First-principles data

Formula & System & Method & Remark & Quadrupole coupling C_Q of ¹⁷O [MHz] & Field-gradient asymmetry η \\
\hline
InGaZnO$_4$ (amorphous, low density, 4.75 g/cm³) & O atom (of a hydroxyl; neighbours Zn at 1.96 Å (which has 4 O), Zn at 2.02 Å (4 O), In at 2.52 Å (5 O); H at 0.963 Å; 0.96 Å from the defect) at interstitial H (charge +1; as a hydroxyl; nearest metals Zn at 2.6 Å, Zn at 2.6 Å and In at 3.1 Å) & LAK on r2SCAN geometries & such values missed their lab check; a learned potential made the glass & -6.67 & 0.52 \\